First-principles data

[DFT (PBEsol)] hydroxylated (-111)-oriented monoclinic HfO2 surface with 2.3 × 10¹⁴ terminal and 2.3 × 10¹⁴ bridging OH per cm², band of the antisymmetric Ru-C stretch of CH bonded to two C and Ru (one mode per cell) at the reacting site after the step O-H* + RuCp2 → O-Ru(C5H5)* + CpH, 1.3 nm² cell (remark: not checked against measurements; the product may have lower forms; less sure, as it couples to atoms that were held): out-of-plane IR intensity per cell = 7.3 km/mol
[DD-r²SCAN] baddeleyite (ZrO2), Ta_{Zr}-Y_{Zr} complex, in its lowest form at each charge (remark: the supercell may bias an open shell's anisotropy; not checked against measurements): slope of defect formation energy vs. (001) biaxial tensile strain, charge state -1, Fermi level at VBM = -97 meV/%, strain sensitivity of the charged-state formation energy at the VBM, q = -1, uniaxial tensile stress along [100], signed per unit tensile strain = -68 meV/%
[LAK with a full core hole on r²SCAN geometries] amorphous Ga2O3, O atom (neighbours Ga at 1.81 Å (which has 4 O), Ga at 1.83 Å (4 O)), defect-free, quenched sample 5, 1 eV broadening, energy scale calibrated to ZnO's measured peak (remark: such values missed their lab check; a learned potential made the glass): oxygen K-edge XAS onset (0.25 Mb cross-section threshold) = 532.46 eV, centroid energy of the O K-edge absorption spectrum between 528 and 548 eV = 538.44 eV, photon energy of the 1st of 3 absorption maxima at the oxygen K edge = 534.4 eV, position of the 2nd of 3 oxygen K-edge absorption peaks = 540.0 eV, energy position of peak 3 of 3 in the O K-edge absorption spectrum = 546.4 eV
[HSE06 ΔSCF on r²SCAN geometries] amorphous In-Zn mixed oxide with a molar In-to-Zn ratio of 1:1, In atom (with a share of the trapped electrons; neighbours O at 2.10, 2.13 and 2.24 Å; nearest metal In at 3.11 Å; 2.22 Å from the defect) at interstitial H (charge -1; as a hydroxyl; nearest metals In at 2.2 Å, Zn at 2.3 Å, Zn at 2.3 Å, Zn at 2.5 Å and Zn at 2.8 Å) (remark: not checked against measurements; a learned potential made the glass; it may ionize in a larger cell; metals trap two of the electrons, and in HSE06 such forms are almost never as stable as charge +1; without the cell's charged background, about 0.2 eV higher per unit of positive charge): In 3d core-level binding energy shift relative to the In average in the defect-free film = -0.71 eV
[hybrid DFT (HSE06)] zinc-blende GeSi in F-43m, Cr on Si's site (remark: unreliable, as a larger cell changes the relaxation energy greatly; this method missed its lab check on levels): Franck-Condon shift d_FC for capture of a hole by a center of charge -1 = 0.15 eV
[r²SCAN on HSE06 geometries] cubic Y2O3 in Ia-3, Ge on Y's site next to interstitial H, charge -1, spin 1/2, on the Y site with 6 O at a mean 2.28 Å, about C1 symmetry, nucleus: O with 3 Y at 2.19 to 2.21 Å, 3.01 Å from the atom with the most spin (remark: this charge is never the stable one; in a test radical the isotropic part was over 25% off the all-electron value): isotropic ¹⁷O hyperfine constant A_iso = -8.48 MHz, anisotropic ¹⁷O hyperfine coupling constant b (A∥ = a + 2b) = -2.64 MHz
[r²SCAN on r²SCAN+rVV10 geometries] bare Mo(110), O atom (bonded to C and Si) of intact adsorbed (3-aminopropyl)triethoxysilane, coverage 0.65 per nm²: initial-state Bader charge of O (no core hole) = -1.40 e
[optB88-vdW on rev-vdW-DF2 geometries] bare (100)-oriented TiC surface, ordered monolayer of the phosphonic acid C8H19O3P (R-PO(OH)2 → RPO3H* + ½ H2, R = octyl), 4.29 molecules per nm², 2 per cell (remark: not checked against measurements; noisy by about 0.05 eV): work function Φ of the uncoated substrate = 4.70 eV